Computed values

Y5InSe4 (yttrium indium selenide) [I4/m, tetragonal], neutral Y vacancy defect (next to 1 In and 5 Se), 30-atom simulation cell; r2SCAN; average outward displacement of the defect's nearest neighbors: 0.000 Å; largest atomic shift in the host crystal: 0.174 Å
Li2ScMnSe4 [P2/m], neutral Sc vacancy, 32-atom cell; r2SCAN; average outward displacement of the defect's nearest neighbors: 0.028 Å; largest atomic shift in the host crystal: 0.187 Å
TiIrRhGa [I-4m2], neutral Ga vacancy, 32-atom cell; r2SCAN; average outward displacement of the defect's nearest neighbors: -0.039 Å; largest atomic shift in the host crystal: 0.109 Å
Co2CuAl2 intermetallic [R-3m, rhombohedral], neutral Cu vacancy defect, 35-atom simulation cell; r2SCAN; average outward displacement of the defect's nearest neighbors: -0.015 Å; largest atomic shift in the host crystal: 0.039 Å
Mg2CdZnO4 (magnesium cadmium zinc oxide) [Cm, monoclinic], neutral Cd on the Zn site, 32-atom simulation cell; r2SCAN; average outward displacement of the defect's nearest neighbors: 0.174 Å; largest atomic shift in the host crystal: 0.197 Å
TiRu3Al2 intermetallic [P4/mmm, tetragonal], neutral Al on the Ti site, 24-atom simulation cell; r2SCAN; average outward displacement of the defect's nearest neighbors: -0.004 Å; largest atomic shift in the host crystal: 0.017 Å
MnCu4ZnAl2 intermetallic [P4/mmm, tetragonal], neutral Al vacancy defect (next to 8 Cu and 4 Mn), 32-atom simulation cell; PBEsol; average outward displacement of the defect's nearest neighbors: -0.037 Å; largest atomic shift in the host crystal: 0.073 Å
SrSbO2Cl [Cmcm], neutral Sb vacancy, 30-atom cell; r2SCAN; average outward displacement of the defect's nearest neighbors: 0.275 Å; largest atomic shift in the host crystal: 0.408 Å